[r2SCAN] tetragonal CoFeGe4 (space group I4/mcm): real dielectric function ε1(633 nm) = 5.1, optical dielectric constant (imaginary part, 633 nm) = 35
[r2SCAN] hexagonal NiCoLa (space group P-6m2): real dielectric function ε1(633 nm) = 0.74, optical dielectric constant (imaginary part, 633 nm) = 28
[r2SCAN] tetragonal AlNi4Ti3 (space group P4/mmm): real dielectric function ε1(633 nm) = 7.8, optical dielectric constant (imaginary part, 633 nm) = 13
[r2SCAN] tetragonal InNi6Ti (space group P4/mmm): real dielectric function ε1(633 nm) = -15, optical dielectric constant (imaginary part, 633 nm) = 30
[r2SCAN] orthorhombic Zn2CuHf (space group Cmcm): real dielectric function ε1(633 nm) = -0.98, optical dielectric constant (imaginary part, 633 nm) = 20
[r2SCAN] monoclinic Pt4Sr3Si2 (space group C2/m): real dielectric function ε1(633 nm) = -0.17, optical dielectric constant (imaginary part, 633 nm) = 11
[r2SCAN] Ba2Ag3In4Ga (space group P-4m2): real dielectric function ε1(633 nm) = -12, optical dielectric constant (imaginary part, 633 nm) = 13
[r2SCAN] tetragonal Sn4GaAu3Sr2 (space group P-4m2): real dielectric function ε1(633 nm) = -0.95, optical dielectric constant (imaginary part, 633 nm) = 18
[r2SCAN] tetragonal RuNi2La4 (space group I-42d): real dielectric function ε1(633 nm) = -2.9, optical dielectric constant (imaginary part, 633 nm) = 30
[r2SCAN] tetragonal SnIrRuZr (space group I-4m2): real dielectric function ε1(633 nm) = 19, optical dielectric constant (imaginary part, 633 nm) = 20
[r2SCAN] Au6GaGe (space group P-1): real dielectric function ε1(633 nm) = -21, optical dielectric constant (imaginary part, 633 nm) = 20
[r2SCAN] rhombohedral CuPt3 (space group R-3m): real dielectric function ε1(633 nm) = -18, optical dielectric constant (imaginary part, 633 nm) = 21